Simulation summary

When gaseous SbH2(NiPr2)⁻ (doublet, anion of: (diisopropylamido)dihydridoantimony) is calculated with ωB97X-D3(BJ) (remark: the ion is at best metastable), the Hirshfeld charge on the Sb atom is -0.14 e, the least positive Hirshfeld charge on one lone H on the central Sb is -0.17 e, the most positive Hirshfeld charge on one lone H on the central Sb is -0.09 e, the Hirshfeld charge on the diisopropylamido ligand is -0.60 e, the Hirshfeld spin population on the Sb atom is 0.60 and the lowest Hirshfeld spin population on one lone H on the central Sb is 0.01.